* monoclinic As<sub>4</sub>HfY<sub>2</sub>Zr [P2/m]: r2SCAN shear modulus G 65.7 GPa, Young's modulus E 163 GPa, negative ratio of transverse to axial strain 0.24, theoretical density 7.04 g/cm³, bulk modulus 104 GPa, universal anisotropy index A^U 0.94
* trigonal NiO<sub>6</sub>SbV [P-31c]: r2SCAN+U average Ni Bader charge 1.44 e, average V Bader charge 2.39 e, average Sb Bader charge 3.07 e, average O Bader charge -1.15 e